Computed values

Task: estimate the PET-OMat-S (machine-learned potential) result for monoclinic Pb2SiS4 (lead thiosilicate) (P21/m) (remark: without LO-TO splitting).
Answer: highest zone-center phonon frequency 518 cm-1

Task: estimate the PET-MAD-S 1.6+D3(BJ) (machine-learned potential) result for orthorhombic C3H5Cl5NNb (Pna21) (remark: without LO-TO splitting).
Answer: highest zone-center phonon frequency 3141 cm-1